Q: What does r²SCAN + T-matrix and Boltzmann transport give for Sn_B in cubic boron nitride (space group #216) (charge state +1, free-carrier scattering neglected, defect concentration 1 × 10²⁰ cm⁻³, T = 300 K, RTA) (remark: this method missed its lab check on dopants that give free carriers; the defect's scattering is probably a little low)?
A: The cut-off frequency below which phonon modes account for 50% of the lattice heat conduction is 12 THz and the phonon MFP at 50% thermal conductivity accumulation is 82 nm.

Q: What does optB88-vdW//rev-vdW-DF2 give for Mo(acac)3 adsorbed on the Mo(110) surface (acac: acetylacetonate) (remark: the same calculation in rev-vdW-DF2 missed its lab check)?
A: The adsorption energy (negative values indicate binding) is -6.50 eV and the E_form using solid Mo and CH4, H2O and H2 gases as references is 8.34 eV.

Q: What does RPBE on rescaled rev-vdW-DF2 geometries give for Ni in place of one Co atom 0.1 Å below the Co/Si-terminated CoSi(100) surface (remark: the same calculation in rev-vdW-DF2 missed its lab check on pure metals; the clean slab may be magnetic)?
A: The substitution energy (Ni taken from ferromagnetic solid Ni, Co returned to ferromagnetic solid Co) is -0.31 eV.

Q: What does r²SCAN+rVV10 give for an unsupported (100) nanosheet of 8 cation layers taken from the θ polymorph of Al2O3 (C2/m) (Miller indices referred to a 11.8 × 2.9 × 5.6 Å cell, clean surface) (remark: not checked against measurements)?
A: The mean cation q_Bader (cation layer 1 from the surface, two-face average) is 2.50 e, the mean cation q_Bader (cation layer 2 from the surface, two-face average) is 2.51 e, the mean cation q_Bader (cation layer 3 from the surface, two-face average) is 2.50 e and the mean cation q_Bader (cation layer 4 from the surface, two-face average) is 2.50 e.

Q: What does HSE06 give for CO on P's site in free-standing monolayer phosphorene (remark: such values missed their lab check)?
A: The (1-/0) charge transition level above the VBM is 0.86 eV, the (1-/0) charge transition level below the CBM is 0.74 eV and the absolute (0/-1) transition level (vacuum level = 0) is -4.60 eV.

Task: estimate the ωB97X-D3(BJ) result for gaseous RuHF3⁻ (quartet, anion of: trifluorohydridoruthenium).
Answer: minimum F atomic spin population (Hirshfeld) 0.13 and highest Hirshfeld-partitioned spin population at a single F center 0.14

Task: estimate the r²SCAN+rVV10 result for MoO2Cl2 adsorbed on a full inhibitor layer of butanethiol (bound by BuSH + OH* → C4H9S* + H2O; 5.2 per nm²), less one molecule per cell, on amorphous InGaZnO4 surface with an OH density of 6.9 nm⁻² (A = 1.16 nm² per cell) (remark: one patch of a glass that a learned potential made; the slab has a lower form).
Answer: nearest-neighbour distance from the molecule's Mo to inhibitor S 2.52 Å, z(Mo, precursor) − z(top heavy atom, undisturbed layer) -2.2 Å and net QTAIM (Bader) charge of the adsorbed species -0.32 e

Q: What does harmonic transition-state theory on optB88-vdW//rev-vdW-DF2 give for the reaction Al(CH3)2* + TiF4* → Al(CH3)2F* + TiF3* on Al-terminated γ-TiAl(110) (remark: the same calculation in rev-vdW-DF2 missed its lab check on barriers)?
A: The log10 of the forward reaction rate per site in s⁻¹ at unit coverages and 200 °C is 7.2, the log10 of the forward reaction rate per site in s⁻¹ at unit coverages and 300 °C is 8.0, the log10 of the forward reaction rate per site in s⁻¹ at unit coverages and 400 °C is 8.6 and the log10 of the reverse rate coefficient in s⁻¹ per surface site at 300 °C, for unit coverages of the reacting species is 11.2.

Q: What does rev-vdW-DF2//r²SCAN+rVV10 give for the ligand transfer F* + Ga(CH3)3 → CH3* + GaF(CH3)2, which hands CH3 to a top Zn atom (originally bonded to 4 F and 1 O) on fluorinated wurtzite ZnO (10-10) surface with an F coverage of 11.9 nm⁻² (surface area of 1.34 nm² per cell) (remark: not checked against measurements; the surface is metastable, as it has a lower form)?
A: The initial-state adsorption energy E_ads (negative values indicate binding) is -0.61 eV, the ΔE_rxn (separated reactants → separated products) is 0.14 eV, the reaction energy from the separated reactants to the adsorbed products, before desorption is -1.01 eV, the desorption energy (E_des) of the gas-phase product is 1.15 eV and the energy of reaction from isolated reactants to desorbed products, with the surface in its most stable structure found is -0.09 eV.

Q: What does PBEsol give for wurtzite GaN alloyed with Ca and Si at 8.33% and 8.33% of the cation sites, respectively ((0001) film, in-plane biaxial strain -2%, a single quasi-random Ga40Ca4Si4N48 configuration) (remark: not checked against measurements)?
A: The clamped static relative permittivity perpendicular to the c axis is 10.12 and the κ_33 (static, fixed strain) is 11.55.

Task: estimate the ωB97X-D3(BJ) result for the gas-phase abstraction pathway from ScBr3 + H to ScBr2 + HBr.
Answer: reacting Sc-Br bond length in reactant 1 2.41 Å, Sc-Br Mayer BO (reacting bond, reactant 1) 1.12 and first reactant's Hirshfeld charge on scandium 0.59 e

Q: What does LAK on r²SCAN geometries give for an O atom (bonded to 2 In and 1 Zn; 3.16 Å from the defect) at interstitial H (charge +1; as a hydroxyl; nearest metals Zn at 2.4 Å, In at 2.5 Å, Zn at 2.6 Å, In at 2.6 Å and In at 2.7 Å) in indium zinc oxide (amorphous, 1 In per 1 Zn) (remark: such values missed their lab check; a learned potential made the glass; the sign means little, as η is near 1)?
A: The ¹⁷O quadrupolar coupling constant C_Q is -3.52 MHz.